Calculated properties

r²SCAN+rVV10 gives rutile TiO2 with 1 Sn for Ti in 8 formula units ((001) film at +2% biaxial strain, space group P1, the ideal rutile cell's axes a ≤ b) (remark: not checked against measurements) a lattice constant a of 4.702 Å, a lattice constant b of 4.702 Å, a lattice constant c of 2.950 Å, a volume per formula unit of 32.61 Å³ and a largest deviation of a cell angle from 90° of 0.1 degrees.
r²SCAN predicts that erbium-doped zinc blende GaN, 16.7 at.% on the cation sublattice (fully relaxed, single Ga40Er8N48 SQS) (remark: not checked against measurements) has a lattice constant a of 4.616 Å.
r²SCAN+rVV10 predicts that Sc-doped wurtzite GaN with Sc on 16.7% of cation sites ((0001) film, εxx = εyy = -1%, single SQS cell (Ga40Sc8N48)) (remark: not checked against measurements) has a lattice constant a of 3.203 Å and a lattice constant c of 5.234 Å.
PBEsol gives rock-salt MgO with 1 Be for Mg in 16 formula units ((111) film at -1% biaxial strain, space group Cm, pseudocubic axes a ≤ b ≤ c) (remark: not checked against measurements) a lattice constant a of 4.174 Å, a lattice constant b of 4.174 Å, a lattice constant c of 4.187 Å, a volume per formula unit of 18.24 Å³ and a largest deviation of a cell angle from 90° of 0.7 degrees.
r²SCAN+rVV10 gives layered hexagonal (held flat) Al0.75Sc0.25N with Y on 8.33% of the cation sites (clamped to the wurtzite phase's (0001) plane at +3% biaxial strain, one quasi-random Al32Sc12Y4N48 cell) (remark: not checked against measurements) a lattice constant a of 3.382 Å and a lattice constant c of 4.427 Å.
r²SCAN+rVV10 predicts that oxygen-deficient La-doped rutile TiO2 (2 Ti-site La and 1 O vacancy in 8 f.u.) (lowest-energy configuration found, relaxed to zero stress, space group P1, parent rutile axes with a ≤ b) (remark: not checked against measurements; the rutile cell is probably only metastable; the rutile cell is partly reconstructed) has a lattice constant a of 5.003 Å, a lattice constant b of 5.064 Å, a lattice constant c of 3.116 Å, a volume per formula unit of 38.43 Å³ and a largest deviation of a cell angle from 90° of 11.9 degrees.
PBEsol gives polar Pca2₁ HfO2 containing Mg on 6.25% of cation sites together with compensating O-site vacancies on 3.12% of O sites ((001) film, εxx = εyy = +2%, single SQS cell (Hf30Mg2O62)) (remark: not checked against measurements) a lattice constant a of 5.307 Å, a lattice constant b of 5.123 Å and a lattice constant c of 5.000 Å.
LDA predicts that a rutile TiO2/SnO2 (001) superlattice (1 and 3 cation planes in turn, stress-free, space group Cmmm, the ideal rutile cell's axes a ≤ b) (remark: not checked against measurements) has a lattice constant a of 4.680 Å, a lattice constant b of 4.680 Å, a lattice constant c of 3.133 Å, a volume per formula unit of 34.31 Å³ and a largest deviation of a cell angle from 90° of 0.1 degrees.
PBEsol gives the RP-type layered perovskite Ca2HfO4 ((001) film under 0% biaxial strain, Pbca, axes of the ideal Ruddlesden-Popper cell with a ≤ b) (remark: not checked against measurements) a lattice constant a of 4.019 Å, a lattice constant b of 4.019 Å, a lattice constant c of 11.781 Å, a volume per formula unit of 95.12 Å³ and a mean bond angle at the anions that join octahedra of 147.7 degrees.
r²SCAN+rVV10 predicts that wurtzite AlN co-doped with Mg (16.7% of cation sites) and Hf (16.7% of cation sites) ((0001) film, εxx = εyy = +1%, single SQS cell (Al32Mg8Hf8N48)) (remark: not checked against measurements) has a lattice constant a of 3.268 Å and a lattice constant c of 4.976 Å.
PBEsol predicts that layered hexagonal phase of Al0.75Sc0.25N with a lanthanum cation fraction of 8.33%, constrained to stay flat (fully relaxed, single Al32Sc12La4N48 SQS) (remark: not checked against measurements) has a lattice constant a of 3.496 Å and a lattice constant c of 4.349 Å.
r²SCAN+rVV10 gives the 180-degree domain wall lying in (010) in ferroelectric Pca21 Hf0.944Ti0.056O2 (tetragonal pattern uninterrupted at the wall, in-register polar layers, 216-site random-alloy model, one configuration only) a lattice constant a (of a single domain) of 5.222 Å, a lattice constant b (of a single domain) of 5.001 Å and a lattice constant c (of a single domain) of 5.031 Å.